Computed values

Calculations on InGeSbSe4 (R3m, #160) with r2SCAN+rVV10 yield a net spin moment of 0.0 μB/atom.
Calculations on ScB3C3 (P6322, #182) with r2SCAN+rVV10 yield a net spin moment of 0.0 μB/atom.